Computed values

Calculations on the (2-1-16) surface of Cs2SrCdI6 in R3 with r2SCAN+rVV10 yield a surface energy per unit area of 0.17 J/m2.
Calculations on KAg3Te2 in C2/m with r2SCAN+rVV10 yield an E<sub>form</sub> of -0.44 eV/atom.